Calculated properties

According to r2SCAN meta-GGA, Hf2ZrSn [Cmcm] has a field gradient Vzz (Zr) of -7.31 ×10²¹ V/m², a field gradient's asymmetry (Zr) of 0.04, a quadrupole coupling size (Zr) of 31.1 MHz, a highest NQR line (Zr) of 9.33 MHz, a field gradient Vzz (Sn) of -3.84 ×10²¹ V/m² and a field gradient's asymmetry (Sn) of 0.17.
According to r2SCAN+U, CrF3 [P4/mbm, tetragonal] has a field gradient Vzz (Cr) of 0.117 ×10²¹ V/m², a field gradient's asymmetry (Cr) of 0.00, a quadrupole coupling size (Cr) of 0.424 MHz and a highest NQR line (Cr) of 0.212 MHz.
At the r2SCAN+rVV10 level, NbSbF10 [P-1, triclinic] shows a field gradient Vzz (Nb) of -13.4 ×10²¹ V/m², a field gradient's asymmetry (Nb) of 0.46, a quadrupole coupling size (Nb) of 104 MHz, a highest NQR line (Nb) of 17.0 MHz, a field gradient Vzz (Sb) of -9.38 ×10²¹ V/m² and a field gradient's asymmetry (Sb) of 0.73.
At the r2SCAN meta-GGA level, Mo2MnFe3 [P63/mmc, hexagonal] shows a field gradient Vzz (Mo) of 1.04 ×10²¹ V/m², a field gradient's asymmetry (Mo) of 0.00, a quadrupole coupling size (Mo) of 0.552 MHz, a highest NQR line (Mo) of 0.166 MHz, a field gradient Vzz (Mn) of -0.73 ×10²¹ V/m² and a field gradient's asymmetry (Mn) of 0.00.